MoIr2Cu (P4/mmm) / DFT-LDA / average volume per atom 13.5 Å³ per atom
MgV2O5 (Cmcm) / r2SCAN meta-GGA / magnetic moment 0.25 μB/atom
AlNiCo₂ (#123), -3% [110] uniaxial strain, lateral dimensions fixed / DFT (PBEsol) (remark: without LO-TO splitting) / highest Γ-point phonon frequency 401 cm-1
Mo3Cu2Al (P4/mmm) / r2SCAN meta-GGA / N(E) within ~0.2 eV of E_F 0.558 states/eV per atom / isotropically averaged Drude plasma energy 4.947 eV / in-plane Drude plasma frequency 5.750 eV / c-axis Drude plasma frequency 2.698 eV / product of resistivity and electron mean free path, averaged over directions 11.16 10⁻¹⁶ Ω m² / ρ_0λ within the basal plane 8.423 10⁻¹⁶ Ω m²